DFT results

Nb3Se4 (P6_3/m, hexagonal), (0001) facet, d_slab = 6.9 Å | MS0 (remark: doubtful: it includes the strain energy of another functional's geometry) | specific surface energy: 1.0 J/m^2
Hf4Sb2AsP (P-3m1, trigonal), (11-20) facet, d_slab = 5.7 Å | HSE06 (remark: doubtful: it includes the strain energy of another functional's geometry) | specific surface energy: 1.5 J/m^2
NbNi2 (I4/mmm), (001) surface, 7.8 Å film | PBEsol | specific surface energy: 2.7 J/m^2
PbHfO3 (R-3), (11-20) surface, 11.0 Å film | HSE06 | specific surface energy: 0.7 J/m^2